First-principles data

Task: estimate the optB86b-vdW result for WV2 (space group Fd-3m).
Answer: density of states N(E) averaged over approximately EF ± 0.2 eV 0.563 states/eV per atom

Task: estimate the optB88-vdW result for inverse Heusler Fe2NiSi.
Answer: density of states N(E) averaged over approximately EF ± 0.2 eV 0.982 states/eV per atom, average Fermi velocity 2.784 10⁵ m/s, degree of spin polarisation around EF -50.39 % and largest atomic spin magnetic moment 2.510 Bohr magnetons

Q: What does optB88-vdW give for Zr4HfRu (space group P4/mmm)?
A: The density of states N(E) averaged over approximately EF ± 0.2 eV is 1.079 states/eV per atom.

Q: What does r2SCAN+D3(BJ) give for PdSnTe4 (space group C2/m) (cell parameters taken from PdSnSe4)?
A: The density of states N(E) averaged over approximately EF ± 0.2 eV is 0.449 states/eV per atom.

Q: What does r2SCAN give for MoO2I2 (space group C2/c) (external pressure of 6 GPa)?
A: The density of states N(E) averaged over approximately EF ± 0.2 eV is 0.121 states/eV per atom.

Q: What does PBEsol give for Zr2S (space group P63/mmc)?
A: The density of states N(E) averaged over approximately EF ± 0.2 eV is 0.432 states/eV per atom, the VRH shear modulus G is 63.91 GPa, the isotropic Young's modulus in the Voigt–Reuss–Hill (VRH) scheme is 164.5 GPa, the elastic stiffness c11 is 186.4 GPa, the elastic stiffness c12 is 89.89 GPa and the elastic stiffness c13 is 86.72 GPa.

Q: What does HSE06 give for Au (space group Im-3m)?
A: The density of states N(E) averaged over approximately EF ± 0.2 eV is 0.238 states/eV per atom and the average Fermi velocity is 16.50 10⁵ m/s.

Q: What does HSE06 give for ordered ZnGa0.5Al0.5 (space group C2/m) (external pressure of 4 GPa)?
A: The density of states N(E) averaged over approximately EF ± 0.2 eV is 0.268 states/eV per atom and the average Fermi velocity is 15.01 10⁵ m/s.

Task: estimate the SCAN+rVV10 result for Ti5V (space group P-62m).
Answer: density of states N(E) averaged over approximately EF ± 0.2 eV 1.400 states/eV per atom

Q: What does mBEEF give for NiCu (space group Pmma) (cell parameters taken from PtCu)?
A: The density of states N(E) averaged over approximately EF ± 0.2 eV is 0.727 states/eV per atom, the average Fermi velocity is 3.875 10⁵ m/s, the degree of spin polarisation around EF is -54.36 % and the largest atomic spin magnetic moment is 0.749 Bohr magnetons.

Q: What does mBEEF give for HfAgGa (space group P-6m2)?
A: The density of states N(E) averaged over approximately EF ± 0.2 eV is 0.520 states/eV per atom and the average Fermi velocity is 4.797 10⁵ m/s.

Task: estimate the AM05 result for TaWS3Te (space group P3m1) (under uniaxial strain of +3% in the [1-100] direction).
Answer: density of states N(E) averaged over approximately EF ± 0.2 eV 0.439 states/eV per atom